{"formula": "amorphous In-Ga-Zn oxide (In:Ga:Zn = 1:4:1)", "case": "O atom (bonded to 1 In and 2 Ga; 2.83 Å from the defect) at an O vacancy (charge +2; the missing O was bonded to 1 In, 2 Ga and 1 Zn; nearest metals Ga at 1.9 Å, Zn at 2.2 Å, In at 2.3 Å, Ga at 2.4 Å and Ga at 3.5 Å)", "xc": "HSE06 on r2SCAN geometries", "remark": "such values missed their lab check; a learned potential made the glass; includes a lasting rearrangement of the glass", "C_Q (e²qQ/h) of ¹⁷O [MHz]": 5.76}